First-principles data

We ran BEEF-vdW on the (100) surface of Hf2ZrNi (Pnma) (8.8 Å film) and found that its DOS within ~0.2 eV of EF is 1.096 states/eV per atom. We ran HSE on a neutral tellurium-site vacancy (site 1 of 3) in a sheet of PdPtSeTe3 (24-atom supercell, referenced to the pure elements) (remark: doubtful: it includes the strain energy of another functional's geometry) and found that its E_form is 1.2 eV. When the (001) surface of AgSn2Bi (Cmcm) (4.3 Å film) is calculated with DFT-LDA (remark: doubtful: it includes the strain energy of another functional's geometry), the γ_surf is 0.6 J m-2. We ran PET-OMat-S (machine-learned potential) on a substitutional indium impurity at the aluminum site (site 1 of 3) in Al9Pd13 (P-3m1, no. 164) (1 in every 18 substituted) and found that its substitutional energy is 0.8 eV. When a neutral molybdenum-site vacancy (site 4 of 4) in Mo4S7Te (P3m1, no. 156) (36-atom supercell, referenced to the pure elements) is calculated with SOGGA11 (remark: doubtful: it includes the strain energy of another functional's geometry), the E_form is 4.1 eV. When FeCo4 (P-6m2) is calculated with EAM (force field), the G_VRH is 56.59 GPa, the polycrystalline Young's modulus (Hill) is 153.2 GPa, the stiffness matrix element C11 is 241.1 GPa, the stiffness matrix element C12 is 160.1 GPa, the stiffness matrix element C13 is 108.7 GPa and the stiffness matrix element C33 is 340.1 GPa. When a substitutional chlorine impurity at the tellurium site in stannite-type Cu2HgSnTe4 (1 in every 16 substituted) is calculated with HSE, the substitutional energy is 0.2 eV. When the CrIr2Rh(010) surface (Ama2, no. 40) (9.3-Å-thick slab) is calculated with r²SCAN, the average nearest-neighbor distance is 2.600 Å, the film thickness (nucleus to nucleus) is 7.598 Å and the shortest interatomic distance is 2.542 Å. When CoAl3 (P42/mnm) is calculated with r²SCAN, the lattice parameter a is 6.216 Å and the c-axis lattice parameter is 6.192 Å. We ran DD-RSH-CAM on a substitutional selenium impurity at the oxygen site (site 2 of 2) in minium (O4Pb3) (1 in every 16 substituted) and found that its calculated widest band gap in the vicinity of the Fermi level is 2.528 eV and its calculated gap between the highest occupied and lowest unoccupied levels is 2.528 eV. Measurements on undoped O4Pb3 (P42/mbc) find a band gap of 2.1 eV (diffuse reflectance spectroscopy). We ran PET-OMat-S (machine-learned potential) on MnAuCuAl (F-43m) and found that its atomic volume is 15 Å³/atom. When Al2Ga2InN5 (I4mm, no. 107) is calculated with GGA-PBEsol, the me* is 0.52 mₑ. We ran r²SCAN on a substitutional silver impurity at the ruthenium site (14-fold site) in GeRu6Si5 (Pmmm, no. 47) (1 in every 12 substituted) and found that its DOS within ~0.4 eV of EF is 0.322 states/eV per atom. We ran r²SCAN on Hf2MnRh (P4/mmm, no. 123) (remark: without LO-TO splitting) and found that its top zone-centre optical mode is 262 1/cm. When a substitutional fluorine impurity at the oxygen site in a sheet of NiO2 (1 in every 24 substituted) is calculated with GGA-PBEsol, the CBM depth below vacuum is 6.9 eV. When a neutral Au vacancy (site 2 of 5) in Au12CuIn3 (P4/mmm) (32-atom cell, from the pure elements) is calculated with r²SCAN+SOC (remark: doubtful: it includes the strain energy of another functional's geometry), the E_form is 0.2 eV.